DFT results

At the DFT-PBEsol level, a (11-20) slab of hexagonal Hf4AuC2P [P-6m2, No. 187] (6.6 Å thick) shows a work function of 3.64 eV.
According to DFT-HSE06, a Ga atom occupying a Pb lattice site (GaPb) (site 1 of 2) in rhombohedral Pb2HfSnO6 [R3, No. 146] (1 out of 6) has a computed widest gap in the density of states around EF of 1.467 eV, a computed ε(lowest unoccupied) − ε(highest occupied) of 1.467 eV, a total spin magnetic moment of the cell of 1 μ_B and a largest atomic spin magnetic moment of 0.429 μ_B.
According to DFT-r2SCAN, a (010) slab of monoclinic SrTaF7 [P21/m, No. 11] (14.4 Å thick) has an electron affinity of 3.69 eV.
According to DFT-r2SCAN, Zr substituting for Zn in ilmenite-type ZnSnO3 [R-3] (1 in 8) has an energy of substitution of -3.26 eV.
At the DFT-PBEsol level, a neutral In vacancy (VIn) (next to 1 N) in tetragonal In5NP4 [I-4, No. 82] (30 atoms per supercell, pure elements as reference) (remark: doubtful) shows a formation energy of 2.90 eV.
At the DFT-r2SCAN level, orthorhombic Sr2RhNi3Sb4 [C222, No. 21] shows a D(E) averaged from about 0.4 eV below to about 0.4 eV above EF of 0.594 states/eV per atom.
According to DFT-HSE06, a (110) slab of cubic CsBaIrH6 [F-43m, No. 216] (5.8 Å thick) has a surface formation energy of 0.16 J/m^2.
According to r²SCAN+rVV10, a Sb atom occupying a Te lattice site (SbTe) in monoclinic Ge4S2SeTe [Cc, No. 9] (1 out of 4) has an energy of substitution of 0.98 eV.
According to mBEEF, tetragonal TiVPt6 [P4/mmm, No. 123] has a D(E) averaged from about 0.4 eV below to about 0.4 eV above EF of 0.634 states/eV per atom, an electron spin polarization in an energy window around EF of 42.17 % and a largest atomic spin magnetic moment of 1.872 μ_B.
At the DFT-PBEsol level, monoclinic Ba4TeI4 [C2/m, No. 12] shows a bulk elastic modulus of 15 GPa.
At the r²SCAN+D3(BJ) level, the (100) surface of Ru3RhAl4 [I4/mmm] (6.3 Å film) shows a surface formation energy of 2.84 J/m^2.
According to DFT-r2SCAN, a (100) slab of orthorhombic Y2Cu2Ga [Immm, No. 71] (4.1 Å thick) has a D(E) averaged from about 0.2 eV below to about 0.2 eV above EF of 0.731 states/eV per atom.